Formula & Symmetry & Case & Functional & Mean nearest-neighbour distance [Å] & Distance between the top and bottom atomic planes of the slab [Å] & Minimum atomic pair distance r$_{min}$ [Å] \\
\hline
ordered Sr$_{0.5}$Ca$_{0.5}$S$_{0.5}$Te$_{0.5}$ (11$\bar{2}$0) surface & R3m & film thickness 4.4 Å & PBE & 2.790 & 2.925 & 2.652 \\
anti-K2NiF4-type Ca$_4$Bi$_2$O (1 0 0) surface & - & film thickness 11.8 Å & r2SCAN & 2.698 & 9.996 & 2.299 \\
CdInAlO$_4$ (11$\bar{2}$0) surface & R3m & film thickness 8.3 Å & PBEsol & 1.967 & 7.288 & 1.780 \\
FeNiB$_2$ (0 1 0) surface & Amm2 & film thickness 8.7 Å & PBE & 1.934 & 7.220 & 1.732 \\